First-principles data

Calculations on BaPuF5 in P4/mmm with r²SCAN yield a ΔH_f of -4.2 eV/atom.
Calculations on Cs2CuMnBr6 in P4/nmm with r2SCAN+U+rVV10 yield an average QTAIM charge of Cs of 0.85 e, an average QTAIM charge of Cu of 0.82 e, an average QTAIM charge of Mn of 1.36 e and an average QTAIM charge of Br of -0.65 e.